| compound | case | method | remark | electric quadrupole coupling constant C_Q of the O-17 nucleus [MHz] |
|---|---|---|---|---|
| low-density amorphous InGaZnO₄ (5.53 g/cm³) | O atom (bonded to 1 In, 1 Ga and 1 Zn; 2.44 Å from the defect) at an O vacancy holding one H (charge -1; as H on metal; the missing O was bonded to 1 In and 2 Ga; nearest metals Ga at 1.6 Å, In at 2.3 Å, Ga at 2.6 Å, Zn at 3.5 Å and Ga at 3.5 Å) | HSE06 on r2SCAN geometries | such values missed their lab check; a learned potential made the glass; metals trap two of the electrons, and in HSE06 such forms are almost never as stable as charge +1; includes a lasting rearrangement of the glass | 5.38 |